Simulation summary

Crystal & Symmetry & System & Functional & Result \\
\hline
Hf2NiCu3AlGa & No. 156 & 2.5 GPa & vdW-DF3-opt2 & density of states N(E) averaged over approximately EF ± 0.4 eV 0.433 states/eV per atom \\
C6H8O5 & No. 13 & 3 GPa & RS-DDH & calculated direct band gap 5.662 eV \\